compound  symmetry  theory  result  measured
LiZn(CO3)(OH)  Pmn2_1  DFT-r2SCAN  density 2.97 g/cm³; energy above competing phases -4 meV/atom; cohesive energy 4.70 eV/atom  -
Cs2S2O3·H2O  C2/m  r2SCAN+rVV10  density 3.72 g/cm³; energy above competing phases 25 meV/atom; cohesive energy 3.92 eV/atom  -
PdLi2O3  C2/m  DFT-r2SCAN  density 5.18 g/cm³; energy above competing phases -82 meV/atom; cohesive energy 4.07 eV/atom  -
RhLaSr3O6  R-3c  DFT-r2SCAN  density 6.11 g/cm³; energy above competing phases -12 meV/atom; cohesive energy 5.62 eV/atom  -
Tc8W7  Fm-3m  r2SCAN+rVV10  density 14.27 g/cm³; energy above competing phases 768 meV/atom; cohesive energy 6.70 eV/atom; states at Fermi level 0.77 per eV per atom  -
YRe4Al8  I4/mmm  DFT-r2SCAN  density 8.30 g/cm³; energy above competing phases 2 meV/atom; cohesive energy 5.26 eV/atom; states at Fermi level 0.32 per eV per atom  -
GaNaF4  C2/m  DFT-r2SCAN  density 3.16 g/cm³; energy above competing phases 36 meV/atom; cohesive energy 4.18 eV/atom  -
MgNa4Ge2Se6  C2  r2SCAN+rVV10  density 3.99 g/cm³; energy above competing phases 5 meV/atom; cohesive energy 3.40 eV/atom  -
zinc antimonite  P4_2/mbc  DFT-r2SCAN  density 5.68 g/cm³; energy above competing phases -8 meV/atom; cohesive energy 4.04 eV/atom  -
In2Ba3O5Cl2  I4/mmm  r2SCAN+rVV10  density 5.88 g/cm³; energy above competing phases -8 meV/atom; cohesive energy 5.00 eV/atom  -
Rh2Ga9  Pc  DFT-r2SCAN  density 7.72 g/cm³; energy above competing phases 5 meV/atom; cohesive energy 3.65 eV/atom; states at Fermi level 0.22 per eV per atom  -
CoNbAs  Pnma  DFT-r2SCAN  density 9.01 g/cm³; energy above competing phases 32 meV/atom; cohesive energy 5.17 eV/atom; states at Fermi level 0.40 per eV per atom  -
SnIn2Rh2  P-3m1  DFT-r2SCAN  density 9.61 g/cm³; energy above competing phases -6 meV/atom; cohesive energy 4.24 eV/atom; states at Fermi level 0.42 per eV per atom  -
CuBi2KS4  Cmc2_1  DFT-PBEsol  density 5.64 g/cm³  -
hexagonal La2O2S  P-3m1  DFT-r2SCAN  density 5.72 g/cm³; energy above competing phases -121 meV/atom; cohesive energy 6.76 eV/atom  density 5.87 g/cm³ (293 K)
Li2MgOF2  I4/mmm  DFT-r2SCAN  density 2.99 g/cm³; energy above competing phases 17 meV/atom; cohesive energy 4.67 eV/atom  -
calcite-type indium borate  -  r2SCAN+rVV10  density 5.54 g/cm³; energy above competing phases -93 meV/atom; cohesive energy 5.84 eV/atom  -
CsHf2N3  P-3m1  r2SCAN+rVV10  density 9.75 g/cm³; energy above competing phases -24 meV/atom; cohesive energy 6.32 eV/atom  -
PtCa4O6  R-3c  DFT-r2SCAN  density 5.34 g/cm³; energy above competing phases 5 meV/atom; cohesive energy 5.40 eV/atom  -
lithium beryllium silicate  I-4  DFT-PBEsol  density 2.71 g/cm³  Li2BeSiO4 (liberite, Pc): density 2.688 g/cm³
AuTiS2  P-6m2  DFT-PBE  density 6.69 g/cm³; energy above competing phases 46 meV/atom; cohesive energy 4.54 eV/atom; states at Fermi level 0.21 per eV per atom  -
WTaB2  Amm2  DFT-r2SCAN  density 14.92 g/cm³; energy above competing phases -7 meV/atom; cohesive energy 7.69 eV/atom; states at Fermi level 0.33 per eV per atom  -
InGeSbO6  P312  r2SCAN+rVV10  density 6.66 g/cm³; cohesive energy 4.77 eV/atom  -
Zr2BaTeS3  I4/mmm  r2SCAN+rVV10  density 5.04 g/cm³; energy above competing phases 6 meV/atom; cohesive energy 5.65 eV/atom; states at Fermi level 0.19 per eV per atom  -